Calculated properties

Task: estimate the hybrid DFT (HSE06) result for tetragonal V₂Pd (P4/nmm) (P = 2 GPa) (remark: without LO-TO splitting).
Answer: top optical phonon 358 cm⁻¹

Task: estimate the DFT-PBEsol result for GeSi6C (R3m) (+1.6% uniaxial strain along [1-100]).
Answer: density of states within about 0.2 eV of the Fermi level 0.054 states/eV per atom, energy relative to the unstrained cell 2.057 meV/atom and uniaxial stress, positive in tension 2.304 GPa

Task: estimate the PBEsol+SOC result for hexagonal CrNi₅ (P-62m).
Answer: net moment 0.28 μB per atom

Task: estimate the DFT (LDA) result for monoclinic ordered CuAlTe₁.₅Se₀.₅ (C2).
Answer: mean electron mass 0.12 electron masses

Task: estimate the DFT (r2SCAN) result for tetragonal MnCo₅Pt₂ (I4/mmm) (remark: doubtful).
Answer: energy of mixing from Co3Pt and Mn3Pt in the Pm-3m structure -39.16 meV/atom

Q: What does DFT-PBEsol give for tetragonal ordered Mg₀.₅Cd₀.₅Te (P-4m2) (biaxially strained by +1.5% in the (001) plane)?
A: The lowest optical phonon at the zone centre (negative if imaginary) is 42.48 cm⁻¹, the mean lattice thermal conductivity at 300 K is 5.371 W/(m K), the lattice thermal conductivity across the c axis at 300 K is 5.582 W/(m K), the lattice thermal conductivity along the c axis at 300 K is 4.949 W/(m K) and the mean lattice thermal conductivity at 300 K with a single isotope of each element is 5.480 W/(m K).

Task: estimate the PET-MAD-S 1.6 (machine-learned potential) result for orthorhombic YLa₂Al₂ (Cmmm) (remark: doubtful: it relaxed to a cell whose proportions differ from the given one's by over 8%).
Answer: energy of formation -0.32 eV per atom

Task: estimate the TM result for cubic TaNiSi (F-43m).
Answer: density of states within about 0.2 eV of the Fermi level 0.705 states/eV per atom and mean Fermi velocity 3.933 10⁵ m/s

Task: estimate the DFT-PBEsol result for tetragonal Fe₂CoNiPd₄P₄ (I-42m).
Answer: volume 12.3 Å³ per atom

Task: estimate the DFT-PBEsol result for cubic ordered Hf₀.₅Ti₀.₅Ta₂ (F-43m).
Answer: energy of formation 0.19 eV per atom

Task: estimate the mBEEF result for Ta3Ru (Cmcm).
Answer: volume 16.2 Å³ per atom

Task: estimate the DFT-PBEsol result for orthorhombic TaW₂MoAs₄ (Amm2).
Answer: density of states within about 0.2 eV of the Fermi level 0.410 states/eV per atom, shear modulus (Hill average) 117.3 GPa, Young's modulus (Hill average) 295.8 GPa, Poisson's ratio (Hill average) 0.261, longitudinal speed of sound in a polycrystal 5.465 km/s and transverse speed of sound in a polycrystal 3.108 km/s

Q: What does DFT (LDA) give for orthorhombic Y₂Cu₂Sn (Cmmm)?
A: The energy of formation is -0.53 eV per atom.

Task: estimate the r2SCAN+D3(BJ)-ATM result for TiAlO3 (R-3) (+1% biaxial strain in the (0001) plane).
Answer: net moment 0.20 μB per atom

Q: What does DFT-PBEsol give for Y3C (R-3c) (on the lattice of Y3O) (remark: doubtful)?
A: The resistivity from phonons at 300 K (in the basal plane) is 155.6 μΩ cm, the resistivity from phonons at 300 K (along c) is 139.1 μΩ cm, the electron-phonon coupling constant λ is 0.965 and the electrons' mean free path at 300 K is 1.254 nm.

Task: estimate the hybrid DFT (HSE06) result for rhombohedral PdGeF₆ (R-3m).
Answer: calculated smallest direct gap 2.974 eV